First-principles data

Formula; System; Functional; Remark; Result
Ge substituting for one Si atom at a depth of 4.4 Å in Si-terminated tetragonal WSi2(112); -; rev-vdW-DF2; -; "height h of Ge above the top atoms of the bare surface -4.38 Å; off-center displacement of Ge 0.03 Å; shortest Ge–W distance 2.62 Å; shortest Ge–Si distance 2.65 Å; Bader net atomic charge Q(Ge) -0.15 e; maximum host-atom displacement 0.16 Å"
a free-standing (111) film of 5 cation layers cut from non-polar orthorhombic (Pbcn) ZrO2; indexed on a 5.0 × 5.6 × 5.2 Å cell, bare; r2SCAN+rVV10; "not checked against measurements; the Pbcn crystal isn't quite a minimum; it may have no barrier to the lower form; only metastable; the k-mesh can miss a band edge"; χ (bulk CBM, two-surface average) 2.45 eV
low-density amorphous form of SiO2; one Ne atom; transition-state theory on r2SCAN+rVV10; "not checked against measurements; the glass is a bond-switching model; may be far too high, as there is hardly a barrier; uncertain by an order of magnitude or more; a real film may be far more permeable; in some cells the barrier is only a lower bound for its path, or a lower path may be missing, or the top is approximate, as no saddle converged"; "median log10 gas permeability over 5 cells (mol·m⁻¹·s⁻¹·Pa⁻¹, dilute limit, 25 °C) -11.6; median log10 gas permeability over 5 cells (mol·m⁻¹·s⁻¹·Pa⁻¹, dilute limit, 200 °C) -11.9; median log10 gas permeability over 5 cells (mol·m⁻¹·s⁻¹·Pa⁻¹, dilute limit, 400 °C) -12.1; median log10 gas permeability over 5 cells (mol·m⁻¹·s⁻¹·Pa⁻¹, dilute limit, 900 °C) -12.2"
InGaZnO4 (amorphous, low density, 5.53 g/cm³); "O atom (bonded to 1 Ga and 3 Zn; 3.13 Å from the defect) at interstitial H (charge -1; as a hydroxyl; nearest metals Ga at 2.2 Å, Zn at 2.4 Å, In at 2.7 Å, Ga at 2.8 Å and Zn at 2.9 Å)"; LAK on r2SCAN geometries; "such values missed their lab check; a learned potential made the glass; metals trap two of the electrons, and in HSE06 such forms are almost never as stable as charge +1; includes a lasting rearrangement of the glass; the sign means little, as η is near 1"; oxygen-17 quadrupolar coupling C_Q 2.48 MHz
AlMe3 adsorbed on bare Si(111), with adatoms and rest atoms (2×2); coverage 0.65 per nm², intact; RPA@PBEsol//r2SCAN+rVV10; "not checked against measurements; counts from the monomer, though the vapour can be largely dimers; at best metastable, as a reacted form is lower in r2SCAN+rVV10"; electronic adsorption energy ΔE_ads, exothermic negative -0.91 eV
beta-trisilicon tetranitride; B at the Si position neighboring C at the Si position (B(Si)–C(Si)), charge 0, C1 symmetry, local vibrational mode: the highest of 5, mainly a stretch of N-C; PBEsol at r2SCAN's lattice; -; harmonic vibrational wavenumber 1327 cm⁻¹
wurtzite AlN with Dy on 33.3% of the cation sites; stress-free, one quasi-random Al32Dy16N48 cell; r2SCAN meta-GGA; -; open-circuit LA velocity along c, vL^D 6.84 km/s
dissociation step *Ru(PF2)2(PF3) → *Ru(PF2)2 + *PF3 on the (0001) facet of Ru; -; harmonic transition-state theory on optB88-vdW//rev-vdW-DF2; the same calculation in rev-vdW-DF2 missed its lab check on barriers; log10 of the reverse rate coefficient in s⁻¹ per surface site at 300 °C, for unit coverages of the reacting species 9.5
a single Mo adatom on Co(0001) with Pt in a quarter of its top layer; -; RPBE; "functionals disagree on its spin; the added element's arrangement is assumed"; "distance to the closest Co atom at the transition state for the easiest surface hop 2.15 Å; Δz from the clean surface's topmost atom, at the saddle point of the hop with the lowest activation energy 1.62 Å; Bader charge at the saddle point of the lowest-barrier hop 0.56 e; unsigned Hirshfeld spin moment of the adatom in the transition state for the easiest hop 2.52 μ_B"
loss of NH2 from Sn(NH2)2 to give Sn(NH2) in the gas phase; -; PBE0-D3(BJ)//ωB97X-D3(BJ); not checked against measurements; energy required to break the bond at T = 0 K 3.12 eV
bare TiN(100) versus amorphous SiO2 with 4.1 OH per nm²; "initial uptake of RuO4 after the inhibitor butylphosphonic acid (100 Pa; a layer with a one-molecule gap in each cell wherever it stays), precursor at 10 Pa"; transition-state theory on optB88-vdW//r2SCAN+rVV10 (no better than guessing on published processes); "r2SCAN+rVV10 missed its lab check on sticking probabilities; first steps on ideal surfaces, not a film's selectivity; one patch of a glass that a learned potential made; the slab has a lower form; this approach missed its lab check on selectivity; uptake on TiN(100) is rough"; "log₁₀ of the uptake selectivity ratio, TiN(100) over SiO2, at 150 °C 7.7; log₁₀ of the uptake selectivity ratio, TiN(100) over SiO2, at 250 °C 6.9; log₁₀ of the uptake selectivity ratio, TiN(100) over SiO2, at 350 °C 6.8"
cleavage of the Si–O bond in Si(CH3)3-OSi(OH)3 (a model cluster for a silylated oxide or low-k dielectric) by aqueous H2PO4⁻; 3 further explicit waters, etchant at 1 mol/L, direct path with no adduct; LC-ωPBE-D3(BJ)/SMD//B3LYP-D4; this method missed its lab check; "activation free energy at 25 °C (largest rise from the reactants or any earlier minimum) 117.4 kJ/mol; log10 of the Eyring rate constant per bond (s⁻¹) at 25 °C and 1 M etchant -7.8"